Calculated properties

Task: estimate the GGA-PBEsol result for Fe2AsO5 [I4_1/amd, tetragonal] (lattice fixed to that of Fe2PO5).
Answer: highest spin magnetic moment among all atomic sites 3.610 μ_B